Simulation summary

formula & symmetry & theory & mean lattice thermal conductivity at 300 K [W/(m K)] & mean lattice thermal conductivity at 300 K with a single isotope of each element [W/(m K)] \\
\hline
InGaV$_2$O$_8$ & C2/m & r²SCAN & 10.67 & 10.70 \\